{"compound": "Cs2NaAgF6", "space_group": "Fm-3m", "method": "LDA", "shear modulus (Hill average) [GPa]": 17.73, "Young's modulus (Hill average) [GPa]": 48.02, "elastic constant C11 [GPa]": 70.98, "elastic constant C12 [GPa]": 46.75, "elastic constant C44 [GPa]": 22.89, "Poisson's ratio (Hill average)": 0.354}
{"compound": "MnCo2Al", "space_group": "Fm-3m", "method": "PET-OMat-S (machine-learned potential)", "shear modulus (Hill average) [GPa]": 107.6, "Young's modulus (Hill average) [GPa]": 275.7, "elastic constant C11 [GPa]": 303.2, "elastic constant C12 [GPa]": 162.4, "elastic constant C44 [GPa]": 143.1, "Poisson's ratio (Hill average)": 0.281}
{"compound": "BaVO2H", "space_group": "P4/mmm", "method": "MACE-MPA-0 (machine-learned potential)", "shear modulus (Hill average) [GPa]": 51.31, "Young's modulus (Hill average) [GPa]": 130.8, "elastic constant C11 [GPa]": 156.5, "elastic constant C12 [GPa]": 97.09, "elastic constant C13 [GPa]": 59.97, "elastic constant C33 [GPa]": 136.9}
{"compound": "Hf3SnS7Se", "space_group": "P3m1", "method": "r²SCAN+D3(BJ)", "shear modulus (Hill average) [GPa]": 25.92, "Young's modulus (Hill average) [GPa]": 63.37, "elastic constant C11 [GPa]": 147.1, "elastic constant C12 [GPa]": 30.71, "elastic constant C13 [GPa]": 8.98}
{"compound": "Pd6AuAg", "space_group": "P4/mmm", "system": "keeping the Pd6AuCu lattice", "method": "PET-MAD-S 1.6 (machine-learned potential)", "shear modulus (Hill average) [GPa]": 50.29, "Young's modulus (Hill average) [GPa]": 138.5, "elastic constant C11 [GPa]": 222.9, "elastic constant C12 [GPa]": 167.8, "elastic constant C13 [GPa]": 170.5, "elastic constant C33 [GPa]": 222.6}
{"compound": "CsRbCaFeH6", "space_group": "P3m1", "method": "r2SCAN", "shear modulus (Hill average) [GPa]": 10.56, "Young's modulus (Hill average) [GPa]": 26.13, "elastic constant C11 [GPa]": 28.22, "elastic constant C12 [GPa]": 9.80, "elastic constant C13 [GPa]": 0.85}
{"compound": "Pt5CuP", "space_group": "P4/mmm", "method": "PET-MAD-S 1.6 (machine-learned potential)", "shear modulus (Hill average) [GPa]": 75.20, "Young's modulus (Hill average) [GPa]": 201.4, "elastic constant C11 [GPa]": 292.6, "elastic constant C12 [GPa]": 186.3, "elastic constant C13 [GPa]": 151.6, "elastic constant C33 [GPa]": 316.1}
{"compound": "Sr2PtO2F2", "space_group": "I4/mmm", "method": "SevenNet-l3i5 (machine-learned potential)", "shear modulus (Hill average) [GPa]": 42.68, "Young's modulus (Hill average) [GPa]": 111.3, "elastic constant C11 [GPa]": 203.1, "elastic constant C12 [GPa]": 114.8, "elastic constant C13 [GPa]": 41.28, "elastic constant C33 [GPa]": 115.9}